Computed values

crystal; symmetry; case; theory; remark; result
amorphous InGaZnO4 (cooled at 3 K/ps); -; "In atom (bonded to 5 O; 3.79 Å from the defect) at an O vacancy holding one H (charge +1; as H on metal; the missing O was bonded to 2 Ga and 1 Zn; nearest metals Ga at 1.7 Å, Zn at 1.8 Å, Ga at 2.1 Å, Zn at 3.6 Å and In at 3.6 Å)"; HSE06 on r²SCAN geometries; "such values missed their lab check, which had only other elements; a learned potential made the glass; includes a lasting rearrangement of the glass"; ¹¹⁵In C_Q 144 MHz
an isolated pair of neutral Mg and Tc atoms; -; lowest electronic state found, relative to the separate atoms; scalar-relativistic PBE0; not checked against measurements; "pair potential V(r) at r = 0.2 Å 9573.6 eV; pair potential V(r) at r = 0.25 Å 5882.8 eV; pair potential V(r) at r = 0.3 Å 3833.0 eV; pair potential V(r) at r = 0.35 Å 2637.2 eV; pair potential V(r) at r = 0.4 Å 1895.2 eV; pair potential V(r) at r = 0.45 Å 1389.0 eV"
orthorhombic MgPd2; No. 62; r2SCAN structure, axes b < a < c; r²SCAN + spin-orbit coupling; -; average Fermi velocity 7.88 ×10⁵ m/s
SiO2 on Si(001) under 1.5% biaxial tension; -; "O atom (bonded to 2 Si at 1.60 to 1.62 Å with an angle of 149°; 4.3 Å from the defect's centre; 4.2 Å into the amorphous SiO2 from the interface) at interstitial H (charge -1; 5.3 Å into the amorphous SiO2 from the interface) in a stack"; HSE06 ΔSCF; "atoms' shifts narrowly missed their lab check; one small model of the interface"; O 1s core-level shift (CLS) referenced to the same atom in the defect-free cell -0.53 eV
the reaction CN* → C* + N* on Si-terminated Mo3Si(110); -; -; harmonic transition-state theory on RPBE//rev-vdW-DF2; the barrier may be too low, as DFT didn't follow the whole path; "base-10 logarithm of the forward reaction rate constant in s⁻¹ at 200 °C -1.1; base-10 logarithm of the forward reaction rate constant in s⁻¹ at 300 °C 1.4; base-10 logarithm of the forward reaction rate constant in s⁻¹ at 400 °C 3.0; 300 °C reverse rate constant per site at unit coverages, log10(k/s⁻¹) 5.7"
decomposition of adsorbed cyclo[C(CH3)(SiI3)CHCHCHCH] to adsorbed cyclo[C(CH3)(SiI2)CHCHCHCH] and adsorbed I on Si-terminated PtSi(011) (cell axes b < a < c); -; -; r²SCAN+rVV10//rev-vdW-DF2; the same calculation in rev-vdW-DF2 missed its lab check; "energy barrier for the surface reaction from the adsorbed initial state 0.62 eV; TS energy vs. gas-phase reactant -1.65 eV"
a-In-Zn-O (cation ratio In:Zn = 1:1); -; "Zn atom (neighbours O at 1.96, 1.98 and 2.15 Å; H at 1.61 Å; nearest metal Zn at 2.89 Å; 1.61 Å from the defect) at an O vacancy holding two H (charge 0; as two H on metals; the missing O was bonded to 2 In and 1 Zn; nearest metals Zn at 1.9 Å, In at 2.0 Å, In at 2.1 Å, In at 3.1 Å and In at 3.4 Å)"; r²SCAN ΔSCF; "not checked against measurements; a learned potential made the glass; includes a lasting rearrangement of the glass"; Zn 2p core-level shift (CLS) from the mean Zn binding energy in the pristine film 0.34 eV
tetragonal (P42/nmc) ZrO2 doped with 12.5 at.% Ti (cation basis); -; clamped to the polar phase's (001) plane at +2% biaxial strain, in its own lowest orientation, one quasi-random Zr28Ti4O64 cell; r²SCAN+rVV10; the tetragonal cell is distorted, and is tetragonal only on average; "Q_Bader(Ti), mean 2.34 e; Q_Bader(Zr), mean 2.69 e; Q_Bader(O), mean -1.32 e"
wurtzite GaN containing 8.33 at.% scandium relative to total cations; -; stress-free, one quasi-random Ga44Sc4N48 cell, uniform polarization reversal through the layered hexagonal structure; HSE06 on r²SCAN+rVV10 geometries; not checked against measurements; switching barrier E_b 413.8 meV per formula unit
gas-phase dissociative electron attachment e⁻ + CuCl(SMe2) → Cu(SMe2) + Cl⁻; -; -; B2GP-PLYP-D3(BJ)//ωB97X-D3(BJ); not checked against measurements; thermochemical threshold at 0 K 1.48 eV
gas-phase formation of H⁻ and GeH(NH3) from the loosely held adduct GeH2(NH3)⁻; -; -; ωB97M-V//ωB97X-D3(BJ); not checked against measurements; dissociation energy at 0 K 2.60 eV
amorphous 1:1:2 indium-gallium-zinc oxide; -; "O atom (bonded to 2 In and 2 Zn; 3.13 Å from the defect) at an O vacancy holding one H (charge -1; as H on metal; the missing O was bonded to 3 In and 1 Zn; nearest metals Zn at 1.9 Å, In at 2.2 Å, In at 2.6 Å, In at 3.1 Å and Zn at 3.7 Å)"; r2SCAN; "such values missed their lab check; a learned potential made the glass; metals trap two of the electrons, and in HSE06 such forms are almost never as stable as charge +1; includes a lasting rearrangement of the glass"; "oxygen-17 quadrupolar coupling C_Q -2.25 MHz; asymmetry parameter of the nuclear quadrupole interaction 0.68"
ZrO2 + 6.25 at.% Ce (cation basis), orthorhombic Pbca, antipolar; -; clamped to the polar phase's (111) plane at +3% biaxial strain, in its own lowest orientation, one quasi-random Zr30Ce2O64 cell; PBEsol; not checked against measurements; relative energy (polar Pca2_1 film = 0) 4.2 meV per formula unit
tetragonal BaTiO3(001) thin film (space group P4mm) with platinum (001) top and bottom electrodes shorted together; -; 21 cation planes thick, ending in TiO2, fcc Pt strained to fit the film, abrupt single-domain model; r²SCAN+rVV10; not checked against measurements; "out-of-plane lattice strain in the center of the film relative to bulk under the same in-plane strain -0.5 %; mean cation–anion relative polar displacement along the plane normal in the bulk 0.14 Å"
amorphous 2:1:1 indium-gallium-zinc oxide; -; "Ga atom (bonded to 5 O; 3.30 Å from the defect) at interstitial H (charge -1; as H on metal; nearest metals Zn at 1.7 Å, Zn at 1.8 Å, In at 2.1 Å, In at 3.1 Å and In at 3.3 Å)"; LAK on r²SCAN geometries; "such values missed their lab check; a learned potential made the glass; usually not the lowest form at this charge"; ⁷¹Ga quadrupolar coupling constant C_Q 17.3 MHz
GaN in the flat-layer P6_3/mmc-type hexagonal structure (planarity imposed), 4.17% of cation sites occupied by In; -; stress-free, one quasi-random Ga46In2N48 cell; r²SCAN+rVV10; not checked against measurements; "a 3.317 Å; c-axis lattice parameter 4.725 Å"
gaseous GaMe2(NCO); -; name: (isocyanato)dimethylgallium; binary-encounter-Bethe (BEB) theory on Hartree-Fock orbitals with an ωB97M-V threshold; not checked against measurements; "Maxwellian electron-impact ionization rate coefficient at T_e = 2 eV 1.9e-16 m³/s; Maxwellian electron-impact ionization rate coefficient at T_e = 3 eV 1.8e-15 m³/s; Maxwellian electron-impact ionization rate coefficient at T_e = 5 eV 1.3e-14 m³/s; Maxwellian electron-impact ionization rate coefficient at T_e = 10 eV 7.5e-14 m³/s"
hydrogenated amorphous silicon carbide (a-SiC:H, 42 at.% H, Si40C44H60 cell); -; reaction Si-H + HCl → Si-Cl + H2 of one molecule with one Si-H bond, at one 1.48 Å bond picked as typical, with the attacked Si bonded to H at 1.48, C at 1.92, C at 1.93 and C at 2.03 Å, and the leaving H to 1 Si; PBE0-D3(BJ) on r²SCAN+rVV10 geometries; "the same calculation in r2SCAN+rVV10 missed its lab check on reaction energies; the glass is a bond-switching model"; reaction energy (relative to the gas-phase molecule and pristine glass, by-product in the gas phase, negative if exothermic) -0.17 eV
Ti-doped m-ZrO2 (P21/c), 18.8 cat% Ti; -; stress-free, one quasi-random Zr26Ti6O64 cell; r²SCAN+rVV10; -; "effective coordination number of Ti 5.6; mean bond length at Ti sites 1.992 Å; effective coordination number of Zr 6.7; mean bond length at Zr sites 2.134 Å; effective coordination number of O 3.3; mean bond length at O sites 2.107 Å"
N vacancy near the Si3N4/Al0.25Ga0.75N interface, polar faces of Al0.25Ga0.75N; -; 1.4 Å into the amorphous Si3N4 from interface 2, the N face, (000-1), of Al0.25Ga0.75N against Si3N4, at a site bonded to 3 Si; HSE06; "one site in one model; a metastable level; this method missed its lab check; includes rebonding"; "vertical CTL from q = 0 to q = +1 with respect to the Al0.25Ga0.75N VBM 1.44 eV; E(q = +1, geometry of q = 0) − E(q = +1, relaxed geometry) 2.09 eV; offset ΔQ of the potential energy minima in the configuration coordinate diagram, +1/0 8.1 amu^½ Å"
atomic Cl adsorbed on bare hexagonal La2O3(0001); -; coverage 0.83 per nm²; r²SCAN+rVV10; not checked against measurements; "E_ad (negative values indicate attraction to the surface) -1.90 eV; E(adsorbate/surface) − E(surface) − ½E(Cl2) -0.59 eV"
amorphous 1:4:1 indium-gallium-zinc oxide; -; "In atom (bonded to 6 O; 2.70 Å from the defect) at interstitial H (charge -1; as a hydroxyl; nearest metals Ga at 2.6 Å, In at 2.7 Å, In at 2.8 Å, In at 2.9 Å and Zn at 2.9 Å)"; r2SCAN; "such values missed their lab check, which had only other elements; a learned potential made the glass; metals trap two of the electrons, and in HSE06 such forms are almost never as stable as charge +1; includes a lasting rearrangement of the glass"; "¹¹⁵In C_Q -173 MHz; asymmetry parameter of the nuclear quadrupole interaction 0.53"
aqueous-phase scission of the Si-O linkage by F⁻ in the Si(CH3)2(OH)-OH cluster representing a low-κ organosilicate dielectric; -; 3 further explicit waters, etchant at 1 mol/L, associative path; ωB97M-V/C-PCM//B3LYP-D4; this method missed its lab check; "ΔG‡(25 °C, largest rise from reactants or any earlier minimum) 89.0 kJ mol⁻¹; log10(k_Eyring/s⁻¹) per bond at 25 °C with 1 mol/L etchant -2.8"
the aqueous cleavage of the Si-H bond of Si(SiH3)3-H (a cluster model of silicon) by water (helped by HF); -; 3 further explicit waters, etchant at 1 mol/L, associative path; PBE0-D3(BJ)/SMD//B3LYP-D4; "this method missed its lab check; in ωB97M-V/SMD it lies below a neighboring minimum, so is no barrier from that side"; free energy of the second transition state (Si–H bond breaking and hydrogen transfer) with respect to the isolated reactants at 25 °C 119.6 kJ mol⁻¹
the aqueous cleavage of the Sn-N bond of Sn(OH)3-NHSn(OH)3 (a cluster model of the oxidised surface of a nitride of Sn) by HF2⁻; -; 3 further explicit waters, etchant at 1 mol/L, a path on which the metal first binds the new group; ωB97M-V/SMD//B3LYP-D4; "this method missed its lab check; the metal has fewer neighbors than in many solids, so may react far more easily than its film; the metal may hold too few waters; ωB97M-V's barriers on metals are below measured ones; forms with a further bridge, which can be much lower, were left out"; "gas-phase electronic term ΔE‡_gas of the Gibbs energy of activation at 25 °C 82.3 kJ mol⁻¹; solvation part of ΔG_act (continuum model, T = 25 °C) -25.1 kJ mol⁻¹; vibrational zero-point term in the activation Gibbs energy at T = 25 °C -1.0 kJ mol⁻¹; thermal enthalpy correction to ΔG‡ (excluding ZPE) at 25 °C -1.4 kJ mol⁻¹; -TΔS term in the Gibbs free energy barrier at 25 °C 2.5 kJ mol⁻¹"
C15 Al2Sc; -; r2SCAN structure; r²SCAN + Boltzmann transport with a constant mean free path; this method missed its lab check; ordinary R_H at 295 K (low-field limit, negative if electron-like) 2.98 ×10⁻¹⁰ m³/C
the reaction Ni(CO)* → Ni* + CO* on Ni-terminated δ-Ni2Si(100) (axes b < a < c); -; -; optB88-vdW//rev-vdW-DF2; the same calculation in rev-vdW-DF2 missed its lab check; energy barrier for the surface reaction from the adsorbed initial state 0.52 eV
[Co(C2H3N3)(H2O)5]³⁺ in aqueous solution; -; "octahedral, singlet, ligand bound by 1 ring N, protonated at ring N; ligand, in any protonation state: 1,2,4-triazole"; ωB97M-V/SMD//B3LYP-D4 with 12 explicit outer waters; -; total charge on the outer waters from IAO population analysis 0.89 e
one Ir atom on free-standing monolayer 1H-MoS2 with one S vacancy in the upper face, at 2% biaxial tension; -; -; HSE06+rVV10 on r²SCAN+rVV10 geometries; "not checked against measurements; from below, a trap on the path costs more to leave"; "penetration barrier from above, relative to the landing site 2.72 eV; ΔE‡ for upward passage through the sheet, relative to the landing site on the lower face 0.34 eV"
4H-silicon carbide; -; Ni substituting for Si, 4H polytype, charge -2, spin 1, on the hexagonal site of Si, about C3v symmetry, nucleus: C with 4 Si at 1.87 to 1.90 Å, 4.77 Å from the atom with the most spin, mean of 6 alike; DD-PBE0 on HSE06 geometries; -; "carbon-13 contact hyperfine coupling 4.60 MHz; dipolar part of the ¹³C hyperfine interaction, (A∥ − A_iso)/2 0.89 MHz; Voronoi spin population of the atom 0.014 electrons"
diamond cubic silicon; No. 227; complex of a H interstitial defect and substitutional Se, net spin 0 μB at charge +1 and 1 μB at charge 0; DD-r²SCAN; depends on the cell's size; "transition level ε(+/0) measured from the VBM 1.05 eV; transition level ε(+/0) measured down from the CBM 0.10 eV"
Ge(111)–H surface; -; band of the Ge-H stretch of GeH bonded to three Ge (one mode per cell) at the reacting site before the step GeH3(g) + H* → GeH4(g) (at a surface Ge atom), 1.2 nm² cell; r²SCAN+rVV10; -; "vibrational frequency in the harmonic approximation 2044 cm-1; anharmonicity-corrected wavenumber (Morse model) 1962 cm-1; ν̃_harm with H replaced by ²H 1455 cm-1"